{"formula": "InGa₃Al₂P₂As₄", "sg": "P1, triclinic", "xc": "DFT (PBEsol)", "Vickers hardness (empirical model) [GPa]": 6.167, "longitudinal wave velocity of the polycrystalline aggregate [km s⁻¹]": 5.293, "isotropic aggregate V_S [km s⁻¹]": 3.007, "elastic Debye temperature θ_D [K]": 351.7}